(111) surface of iridium with 25% of its fcc hollows occupied by oxygen in a 2×2 superstructure, C atom (in C4H10AlO; bonded to 3 H and C; C-C 1.51 Å) of reacted AlMe2(OiPr) (split into C4H10AlO (on Ir and O) and CH3 (on O)), surface coverage 0.98 nm⁻²
functional: r2SCAN ΔSCF on r2SCAN+rVV10 geometries
remark: its lab check passed, but had no case like this; other products may be lower
BE(C 1s) relative to the Fermi edge with single-line experimental calibration: 283.92 eV

a-SiO₂ (4.1 Si-CH₃/nm²), surface C atom (bonded to 3 H, and to C of the adsorbate; 1.3 Å above the adsorbate-free surface's top heavy atom) beside reacted 3-hexyne (turned into C7H13 (with CH3 from the slab, on Si)), surface coverage 0.69 nm⁻²
functional: r2SCAN ΔSCF on r2SCAN+rVV10 geometries
remark: its lab check passed, but had no case like this; one small patch, and a learned potential made the glass; other products may be lower
EB(C 1s) (adsorbate-free surface E_vac = 0, calibrated to one experimental line): 289.73 eV

bare, unpassivated NiSi(010) (space group No. 62, Pnma setting, b shortest), C atom (in C5H5; bonded to H and 2 C, and to Ni of the surface; one of 4 alike) of reacted MgCp2 (split into C5H5Mg (on Ni) and C5H5 (on Ni and Si)), surface coverage 0.89 nm⁻²
functional: RPBE ΔSCF on r2SCAN+rVV10 geometries
remark: its lab check passed, but had no case like this; the thin slab distorts; the surface is metastable, as it has a lower form; other products may be lower
BE(C 1s) relative to the Fermi edge with single-line experimental calibration: 284.39 eV

amorphous HfO2 between TiN(001) electrodes with 5.2 more O per nm², added C atom (bonded to 1 N at 1.32 Å and 3 Ti at 1.99 to 2.34 Å; in the electrode's outer plane) at interstitial C (in the electrode's outer plane) in a stack
functional: LAK ΔSCF on r2SCAN geometries
remark: atoms' shifts narrowly missed their lab check; one small model of the interface; the stack has a lower, rebuilt form; includes a wider rearrangement of the stack; atoms move off their sites; the oxide's binding energies are probably too high
C 1s XPS peak position in binding energy (EF = 0, calibrated to one measured peak): 283.15 eV

Ru(0001) (clean surface), C atom (bonded to H, 2 C and Co; one of 5 alike) of intact adsorbed CoCp(CO)2, surface coverage 0.99 nm⁻²
functional: r2SCAN ΔSCF on r2SCAN+rVV10 geometries
remark: its lab check passed, but had no case like this; at best metastable, as a reacted form is lower
BE(C 1s) relative to the Fermi edge with single-line experimental calibration: 284.44 eV

TiN(100) (clean surface), C atom (bonded to 3 H and C) of intact adsorbed BuSH, surface coverage 0.86 nm⁻²
functional: r2SCAN ΔSCF on r2SCAN+rVV10 geometries
remark: its lab check passed, but had no case like this; the hole is probably overscreened in this small cell
BE(C 1s) relative to the Fermi edge with single-line experimental calibration: 286.30 eV

bare α-Al2O3(0001), C atom (bonded to H and 2 C; C-C 1.39 to 1.40 Å) of intact adsorbed ZrCp(NMe2)3, coverage 0.73 per nm²
functional: HSE06 ΔSCF on r2SCAN+rVV10 geometries
remark: its lab check passed, but had no case like this; partly dissociated, with a bond stretched by over 18%; at best metastable, as a reacted form is lower
EB(C 1s) (adsorbate-free surface E_vac = 0, calibrated to one experimental line): 289.25 eV

bare monoclinic ZrO2(-111), C atom (in C9H24HfN3; bonded to 3 H and C; one of 3 alike) of the adsorbed product of the step Hf(NEtMe)4 → Hf(NEtMe)3* + NEtMe*, coverage 0.75 per nm²
functional: HSE06 ΔSCF on r2SCAN+rVV10 geometries
remark: its lab check passed, but had no case like this; the product may have lower forms
EB(C 1s) (adsorbate-free surface E_vac = 0, calibrated to one experimental line): 289.97 eV

clean m-HfO₂(1̄11), C atom (in C4F5; bonded to 2 C and F) of reacted hexafluorobutadiene (split into C4F5 (on Hf and O) and F (on Hf)), surface coverage 0.76 nm⁻²
functional: PBEsol ΔSCF on r2SCAN+rVV10 geometries
remark: its lab check passed, but had no case like this; other products may be lower; less sure, as electrons probably drifted into a level that the hole pulls down
EB(C 1s) (adsorbate-free surface E_vac = 0, calibrated to one experimental line): 293.23 eV

gaseous diisopropylamine (HNiPr2), C atom (bonded to H, N and 2 C; one of 2 alike), free molecule
functional: PBEsol ΔSCF on r2SCAN+rVV10 geometries
C 1s XPS binding energy on the vacuum scale with single-line experimental calibration: 291.24 eV
XPS chemical shift of C 1s vs. C bonded to 4 H in CH₄(g): 0.40 eV

Mo(110) (clean surface), C atom (bonded to O and W, and to 3 Mo of the surface; C-O 1.26 Å, C-W 2.23 Å, C-surface Mo 2.08 to 2.60 Å) of intact adsorbed W(CO)6, surface coverage 0.89 nm⁻²
functional: r2SCAN ΔSCF on r2SCAN+rVV10 geometries
remark: its lab check passed, but had no case like this; partly dissociated, with a bond stretched by over 18%
BE(C 1s) relative to the Fermi edge with single-line experimental calibration: 284.90 eV

clean Si-Co-Si trilayer-terminated CoSi₂(111), C atom (in CH3Zn; bonded to 3 H and Zn) of reacted ZnMe2 (split into CH3Zn (on Co) and CH3 (on Si)), surface coverage 0.91 nm⁻²
functional: RPBE ΔSCF on r2SCAN+rVV10 geometries
remark: its lab check passed, but had no case like this; other products may be lower
BE(C 1s) relative to the Fermi edge with single-line experimental calibration: 283.06 eV

gaseous 4-methylamino-3-penten-2-one (Hacnac), C atom (bonded to 3 H and C; C-C 1.49 Å), isolated molecule
functional: RPBE ΔSCF on r2SCAN+rVV10 geometries
C 1s XPS binding energy on the vacuum scale with single-line experimental calibration: 291.02 eV
XPS chemical shift of C 1s vs. C bonded to 4 H in CH₄(g): 0.18 eV

bare (100)-oriented germanium surface with asymmetric dimers in a primitive (2×2) pattern, C atom (in C2H5; bonded to 3 H and C) of reacted ZnEt2 (split into C2H5Zn (on Ge) and C2H5 (on Ge)), surface coverage 0.78 nm⁻²
functional: r2SCAN ΔSCF on r2SCAN+rVV10 geometries
remark: its lab check passed, but had no case like this; other products may be lower
EB(C 1s) (adsorbate-free surface E_vac = 0, calibrated to one experimental line): 289.47 eV

(0001) surface of β-Si₃N₄ with NH₂ and NH coverages of 6.0 and 6.0 nm⁻², C atom (in C7H13N2Zr; bonded to H, 2 C and Zr; one of 5 alike) of the adsorbed product of the step N-Zr(C5H5)(NMe2)2* + NH3 → N-Zr(C5H5)(NH2)(NMe2)* + HNMe2 (earlier: ZrCp(NMe2)3 binds at N-H and loses NMe2 as HNMe2), surface coverage 0.67 nm⁻²
functional: r2SCAN ΔSCF on r2SCAN+rVV10 geometries
remark: its lab check passed, but had no case like this; the product may have lower forms
EB(C 1s) (adsorbate-free surface E_vac = 0, calibrated to one experimental line): 288.89 eV

OH/H-terminated Si(100)-(2×1) (one of each per dimer, all OH on the same side of the dimer row), C atom (in a molecule with no bond to the surface; bonded to 2 H, O and C) of intact adsorbed EtOH, surface coverage 0.85 nm⁻²
functional: HSE06 ΔSCF on r2SCAN+rVV10 geometries
EB(C 1s) (adsorbate-free surface E_vac = 0, calibrated to one experimental line): 290.91 eV

gaseous tetrakis(ethylmethylamido)titanium (Ti(NEtMe)4), C atom (bonded to 3 H and C; one of 4 alike), isolated molecule
functional: r2SCAN ΔSCF on r2SCAN+rVV10 geometries
C 1s XPS binding energy on the vacuum scale with single-line experimental calibration: 289.98 eV
XPS chemical shift of C 1s vs. C bonded to 4 H in CH₄(g): -0.86 eV
C 1s XPS shift due to initial-state effects, relative to C with 4 bonded H neighbors in CH₄ vapor: 0.08 eV
electronic relaxation part of the carbon 1s XPS shift, referenced to C attached to 4 H in CH₄ vapour: -0.94 eV

W(110) (clean surface), C atom (in C8H24N4Ta; bonded to 3 H and N, and to W of the surface) of reacted Ta(NMe2)5 (split into C8H24N4Ta (on W) and C2H6N (on W)), surface coverage 0.88 nm⁻²
functional: RPBE ΔSCF on r2SCAN+rVV10 geometries
remark: its lab check passed, but had no case like this; other products may be lower
BE(C 1s) relative to the Fermi edge with single-line experimental calibration: 285.38 eV

gaseous (dimethylamino)trimethylsilane (SiMe3(NMe2)), C atom (bonded to 3 H and Si; one of 3 alike), isolated molecule
functional: RPBE ΔSCF on r2SCAN+rVV10 geometries
C 1s XPS binding energy on the vacuum scale with single-line experimental calibration: 289.68 eV
XPS chemical shift of C 1s vs. C bonded to 4 H in CH₄(g): -1.16 eV

gaseous (2,4-dimethylpentadienyl)(ethylcyclopentadienyl)ruthenium (Ru(EtCp)(dmpd)), C atom (bonded to 2 H and 2 C), free molecule
functional: PBEsol ΔSCF on r2SCAN+rVV10 geometries
remark: its lab check passed, but lacked some of these elements
C 1s XPS binding energy on the vacuum scale with single-line experimental calibration: 290.55 eV
XPS chemical shift of C 1s vs. C bonded to 4 H in CH₄(g): -0.29 eV

RuAl(110) (clean surface), C atom (in C8H12Pt; bonded to 3 H and C) of reacted Pt(MeCp)Me3 (split into C8H12Pt (on Al and Ru), CH3 (on Al and Ru) and H (on Ru)), surface coverage 1.00 nm⁻²
functional: PBEsol ΔSCF on r2SCAN+rVV10 geometries
remark: its lab check passed, but had no case like this; other products may be lower
BE(C 1s) relative to the Fermi edge with single-line experimental calibration: 284.50 eV

clean surface of InGaZnO₄ in the amorphous phase, C atom (bonded to 3 H and Si; C-Si 1.85 Å) of intact adsorbed SiMe3(NHSiMe3), surface coverage 0.86 nm⁻²
functional: HSE06 ΔSCF on r2SCAN+rVV10 geometries
remark: its lab check passed, but had no case like this; one small patch, and a learned potential made the glass; a bond of the surface opens
EB(C 1s) (adsorbate-free surface E_vac = 0, calibrated to one experimental line): 289.36 eV

NiAl(110) (clean surface), C atom (bonded to 2 O and C) of intact adsorbed acetic acid, surface coverage 1.08 nm⁻²
functional: RPBE ΔSCF on r2SCAN+rVV10 geometries
remark: its lab check passed, but had no case like this; at best metastable, as a reacted form is lower
BE(C 1s) relative to the Fermi edge with single-line experimental calibration: 287.60 eV

gaseous bis(1-dimethylamino-2-methyl-2-propoxo)nickel (Ni(dmamp)2), C atom (bonded to 3 H and C; one of 4 alike), isolated molecule
functional: HSE06 ΔSCF on r2SCAN+rVV10 geometries
remark: its lab check passed, but lacked some of these elements
C 1s XPS binding energy on the vacuum scale with single-line experimental calibration: 289.75 eV
XPS chemical shift of C 1s vs. C bonded to 4 H in CH₄(g): -1.09 eV

Rh(111) (clean surface), C atom (bonded to H, N and C, and to Rh of the surface; one of 2 alike) of intact adsorbed pyridine, surface coverage 1.01 nm⁻²
functional: PBEsol ΔSCF on r2SCAN+rVV10 geometries
remark: its lab check passed, but had no case like this
BE(C 1s) relative to the Fermi edge with single-line experimental calibration: 284.88 eV

Cu(111) (clean surface), C atom (bonded to H and 2 N; C-N 1.33 to 1.35 Å) of intact adsorbed 1,2,4-triazole, surface coverage 1.14 nm⁻²
functional: PBEsol ΔSCF on r2SCAN+rVV10 geometries
remark: its lab check passed, but had no case like this
BE(C 1s) relative to the Fermi edge with single-line experimental calibration: 286.05 eV

AlN(101̄0) (clean surface), C atom (bonded to 3 H and Si; C-Si 1.85 Å) of intact adsorbed SiMe2(NMe2)2, surface coverage 1.08 nm⁻²
functional: r2SCAN ΔSCF on r2SCAN+rVV10 geometries
remark: its lab check passed, but had no case like this; at best metastable, as a reacted form is lower
EB(C 1s) (adsorbate-free surface E_vac = 0, calibrated to one experimental line): 289.98 eV

Ta(110) (clean surface), C atom (in C2H5O; bonded to 3 H and C) of reacted EtOH (split into C2H5O (on Ta) and H (on Ta)), surface coverage 0.81 nm⁻²
functional: PBEsol ΔSCF on r2SCAN+rVV10 geometries
remark: other products may be lower
BE(C 1s) relative to the Fermi edge with single-line experimental calibration: 284.91 eV

(0001)-oriented hexagonal La₂O₃ with a hydroxylated surface carrying 10.0 OH sites per nm², C atom (in C2H5S; bonded to 3 H and C) of the adsorbed product of the step OH* + EtSH → SEt* + H2O, surface coverage 0.83 nm⁻²
functional: PBEsol ΔSCF on r2SCAN+rVV10 geometries
remark: its lab check passed, but had no case like this; one of several forms of this termination; the surface is metastable, as it has a lower form; the product may have lower forms; a little less sure, as it converged slowly
EB(C 1s) (adsorbate-free surface E_vac = 0, calibrated to one experimental line): 289.22 eV